DFT results

With optB88-vdW, we obtain for a neutral Te interstitial in MoReS2Te2 (Imm2) (24-atom cell) a density of states within about 0.4 eV of the Fermi energy of 0.341 states/eV per atom.
Calculations on the neutral Se vacancy (next to 2 Ta and 1 W) in ordered TaW₀.₅Mo₀.₅Se₄ (#25) (cell size N_atoms = 24) with PBE+D3(BJ) yield an average outward breathing displacement of the defect's nearest neighbours of -0.136 Å and a max. displacement of host atoms of 0.173 Å.
Calculations on SnHfPb₄Sb₂O₁₃ (#8) with DFT (PBEsol) yield an excess enthalpy over a mechanical mixture of Imm2 Pb₄Hf₂Sb₂O₁₃ and Imm2 Pb₄Sn₂Sb₂O₁₃ of 0.569 meV per atom.
With DFT (PBE), we obtain for a (010)-oriented surface of ordered NiGe₀.₅Si₀.₅ (#26) (17.2 Å thin film) a surface energy γ of 1.90 J m-2.
Calculations on As substituting for S in K2S (Fm-3m) (1 in 8) with PBE0 (remark: doubtful) yield a calculated width of the largest electronic gap close to EF of 1.955 eV.
Calculations on Co₃Nb₂TaGe₂Si (#38) with SevenNet-l3i5 (machine-learned potential) yield a cell volume per atom of 14.1 Å^3/atom.
With SevenNet-0 (machine-learned potential), we obtain for rock-salt YP (#225) a polycrystalline shear modulus in the Voigt-Reuss-Hill approximation of 45.14 GPa, an isotropic Young's modulus in the Voigt–Reuss–Hill (VRH) scheme of 115.7 GPa, an elastic constant C11 of 179.0 GPa, an elastic constant C12 of 42.95 GPa and an elastic constant C44 of 34.11 GPa.
With DFT (PBE), we obtain for neutral antisite Sb on the Te sublattice (next to 3 Sb) in BiSb₃Se₃Te₃ (#1) (30-atom supercell, referenced to the pure elements) a formation energy of 0.72 eV.
With r2SCAN+rVV10, we obtain for a (010)-oriented surface of NiCo₂Fe₃ (#65) (5.8 Å thin film) a calculated energy gap of 0.00 eV.
Calculations on PbMg (#51) with DFT (PBE) yield a density of states within about 0.2 eV of the Fermi energy of 0.392 states/eV per atom and a ⟨vF⟩ of 12.54 10⁵ m/s.
With PET-OMat-S (machine-learned potential), we obtain for a neutral O vacancy (site 3 of 5) in SiO2 (C2) (24-atom cell, Si-rich) a formation energy of 1.35 eV.
With DFT-LDA, we obtain for a two-dimensional crystal of SnTiS₂Se₂ (#8) (number of layers: 2) a density of states within about 0.2 eV of the Fermi energy of 0.230 states/eV per atom.